Calculated properties

## Hf4CN3 [R-3m]
r2SCAN results
bulk modulus B: 271 GPa

## Ba4Al6WO16 [I-4m2], (211) surface
r2SCAN results
surface energy per unit area: 1.13 J/m²

## NaBi4Mg2O4F9 [#15]
HSE06 results
calculated Eg (direct): 4.49 eV
density: 6.99 g/cm³
formation energy ΔEcp relative to the most competing phases: 0 meV per atom

## Li3Mn3Sn2(201) [#65]
r2SCAN results
surface energy per unit area: 0.84 J/m²